Simulation summary

trigonal Ti<sub>6</sub>N in P-31m, #162, interstitial H (H<sub>i</sub>) by r2SCAN (remark: in a cell of 14 atoms) → E<sub>b</sub> of one added H atom 0.76 eV, ΔV on adding one H atom 0.8 Å³
cubic Ta<sub>3</sub>Al<sub>2</sub>C in P4<sub>1</sub>32, #213, interstitial H (H<sub>i</sub>) by r2SCAN → E<sub>b</sub> of one added H atom -0.61 eV, ΔV on adding one H atom 2.2 Å³, M<sub>tot</sub>(host cell + one H atom) − M<sub>tot</sub>(host cell) 0.00 Bohr magnetons
monoclinic Ho<sub>4</sub>Pd<sub>10</sub>In<sub>21</sub> in C2/m, #12, interstitial H (H<sub>i</sub>) by r2SCAN (remark: 4f moments left out) → E<sub>b</sub> of one added H atom -0.37 eV, ΔV on adding one H atom 3.5 Å³, M<sub>tot</sub>(host cell + one H atom) − M<sub>tot</sub>(host cell) 0.00 Bohr magnetons
orthorhombic indium(III) molybdate, interstitial H (H<sub>i</sub>) by r2SCAN → E<sub>b</sub> of one added H atom -0.77 eV, ΔV on adding one H atom -41.0 Å³, M<sub>tot</sub>(host cell + one H atom) − M<sub>tot</sub>(host cell) 1 Bohr magnetons